Simulation summary

H-terminated Si(111) (one H per surface Si) after addition of 1.7 HCl per nm², recoil ejection of H from the surface, primary knock-on atom H in the topmost position, 1 H–Si bond to the slab, directed along the normal toward vacuum, 1.15 nm² cell, 0 K | r²SCAN molecular dynamics (remark: not checked against measurements) | estimated final outward KE of ejected H following a recoil of 4.131 eV: 0.14 eV | estimated final outward KE of ejected H following a recoil of 5.403 eV: 1.53 eV